First-principles data

According to r2SCAN meta-GGA, Ag3PO4 [Pnma, No. 62] has a theoretical min. direct gap of 0.622 eV.

At the rVV10 level, C15H10O2 [P-1, No. 2] (at 0.5 GPa) (remark: doubtful: the cell isn't fully relaxed) shows a theoretical min. direct gap of 1.637 eV.